DFT results

| formula | symmetry | system | functional | remark | result |
|---|---|---|---|---|---|
| otherwise chlorine-covered, 2×1-reconstructed (001) surface of silicon | - | reaction CH3* + H* → CH4(g) (recombinative desorption) at the two atoms of one dimer (Ge-CH3 and Ge-H), cell area 2.36 nm² | transition-state theory on HSE06-D3(BJ)//r2SCAN+rVV10 | r2SCAN+rVV10 missed its lab check on barriers | barrier-crossing rate constant at 400 °C expressed as log10(k/s⁻¹) -4.2; barrier-crossing rate constant at 600 °C expressed as log10(k/s⁻¹) -0.1; barrier-crossing rate constant at 800 °C expressed as log10(k/s⁻¹) 2.5; barrier-crossing rate constant at 1000 °C expressed as log10(k/s⁻¹) 4.3 |
| Ru(0001) (clean surface) | - | full inhibitor layer of phenylphosphonic acid (bound by PhPO3H2 → PC6H6O3* + ½ H2), 1.57 nm² supercell, coverage of 1.9 molecules/nm² | rev-vdW-DF2//r2SCAN+rVV10 | r2SCAN+rVV10 missed its lab check on layers' densities and losses | mean energy of reaction per molecule -3.86 eV; reaction energy for re-adsorption of the most weakly bound molecule -3.80 eV |
| AlN | - | migration of the As interstitial, path: the lowest for long-range travel, charge -1 | r2SCAN | a rival form or path lies close; not checked against measurements | migration volume (positive if pressure raises the barrier) 0.9 Å^3; strain derivative of the migration barrier for biaxial strain in the (001) plane (tensile positive) -75 meV/%; smallest signed change in migration barrier per unit tensile strain over all orientations, uniaxial stress along [100] -79 meV/%; maximum strain derivative of the migration barrier over orientations, uniaxial stress along [100] (tensile strain positive) 78 meV/% |
| theta-Al2O3 | C2/m | H_i–H_i, charge 0, Cs symmetry, local vibrational mode: the 4th highest of 5, mainly a rattling of the whole H2 molecule | r2SCAN | - | harmonic wavenumber 1030 cm^-1 |
| amorphous InGaZnO4 | - | O atom (bonded to 2 In and 1 Zn; 2.78 Å from the defect) at interstitial H (charge -1; as H on metal; nearest metals Ga at 1.6 Å, Ga at 2.1 Å, Zn at 3.3 Å, In at 3.3 Å and Ga at 3.3 Å) | HSE06 on r2SCAN geometries | such values missed their lab check; a learned potential made the glass; usually not the lowest form at this charge | oxygen-17 quadrupolar coupling C_Q 3.81 MHz |
| monoclinic HfO2 | - | Al_Hf–N_O, charge -1, spin 1/2, on the O site with 3 Hf at a mean 2.08 Å, about C1 symmetry, nucleus: O with 3 Hf at 2.04 to 2.14 Å, 2.81 Å from the atom with the most spin | r2SCAN on HSE06 geometries | this charge is never the stable one; in a test radical the isotropic part was over 25% off the all-electron value | ¹⁷O isotropic hyperfine coupling constant -13.3 MHz; ¹⁷O anisotropic HFCC A_aniso (A∥ = A_iso + 2A_aniso) -5.63 MHz |
| elementary step *PtCl2(CO)2 + *H → *PtCl(CO)2 + *HCl on the Si-terminated (011) surface of PtSi (b < a < c setting) | - | - | harmonic transition-state theory on r2SCAN+rVV10//rev-vdW-DF2 | the same calculation in rev-vdW-DF2 missed its lab check on barriers; a bond is so stretched that an adsorbate may be little more than its pieces; further bonds break past the saddle | log₁₀(k_−1/s⁻¹), reverse step, per site with θ = 1 for each reacting adsorbate, T = 300 °C 11.2 |
| diffusion of the pair of substitutional Ge and a vacancy on Si sites along the Σ5 (210)[001] symmetric tilt grain boundary in diamond-cubic Si | - | charge 0 | r2SCAN | not checked against measurements | energy of the segregated defect minus that of the same defect in bulk Si -1.87 eV |
| 3L MoSe2/WSe2/WSe2 (bottom → top, AbA CaC AbA) | - | atomic planes listed from the bottom, A/B/C for anions, layers strained to share one in-plane unit cell | HSE06 on r2SCAN+rVV10 geometries | not checked against measurements | computed band gap 1.56 eV |
| amorphous SiO2 with one OH group per six Si atoms (Si36O75H6 model) | - | one Ar atom | r2SCAN+rVV10 | not checked against measurements; the glass is a bond-switching model | solution energy at the most stable site (relative to the free gas, negative if bound, median of 5 cells) -0.26 eV; incorporation energy with zero-point correction at the most stable site (from the free gas, negative if exothermic, median over 5 cells) -0.25 eV |
| wurtzite ZnO with Mg on 16.7% of the cation sites | - | (0001) film at 0% biaxial strain, one quasi-random Zn40Mg8O48 cell, uniform polarization reversal through the layered hexagonal structure | PBEsol | the same calculation in r2SCAN+rVV10 missed its lab check; real films switch at far lower fields | intrinsic Ec from the steepest slope of the path (forward) 25.5 MV/cm; intrinsic coercive field from the maximum slope of the switching path, backward 25.5 MV/cm |
| the gas-phase dissociative electron attachment e⁻ + GeCl3(StBu) → GeCl2(StBu) + Cl⁻ | - | - | B2GP-PLYP-D3(BJ)//ωB97X-D3(BJ) | not checked against measurements | minimum energy thermochemically required for the reaction at 0 K 0.24 eV |